DFT results

[r2SCAN+U] CuHF3 (P21/c): mean Bader basin volume (Cu) = 9.1 Å³, mean Bader basin volume (H) = 0.8 Å³, mean Bader basin volume (F) = 13.9 Å³
[r2SCAN] hexagonal RhMnGe (P-62m, hexagonal): mean Bader basin volume (Mn) = 11.6 Å³, mean Bader basin volume (Rh) = 17.5 Å³, mean Bader basin volume (Ge) = 15.3 Å³
[r2SCAN] tetragonal NiCoNb4 (I422, tetragonal): mean Bader basin volume (Nb) = 16.0 Å³, mean Bader basin volume (Co) = 14.4 Å³, mean Bader basin volume (Ni) = 14.3 Å³
[r2SCAN] BaRh5Sb3 (Cmcm): mean Bader basin volume (Ba) = 26.6 Å³, mean Bader basin volume (Rh) = 19.0 Å³, mean Bader basin volume (Sb) = 20.9 Å³
[r2SCAN] monoclinic Ga2NiY2 (C2/m, monoclinic): mean Bader basin volume (Y) = 16.7 Å³, mean Bader basin volume (Ni) = 19.5 Å³, mean Bader basin volume (Ga) = 24.6 Å³
[r2SCAN] tetragonal Ga2Hf (I41/amd, tetragonal): mean Bader basin volume (Hf) = 15.2 Å³, mean Bader basin volume (Ga) = 18.2 Å³
[r2SCAN] tetragonal Al3Y5 (I4/mcm, tetragonal): mean Bader basin volume (Y) = 19.9 Å³, mean Bader basin volume (Al) = 37.1 Å³
[r2SCAN] orthorhombic SnInCu2 (Amm2, orthorhombic): mean Bader basin volume (Cu) = 14.8 Å³, mean Bader basin volume (In) = 19.7 Å³, mean Bader basin volume (Sn) = 21.8 Å³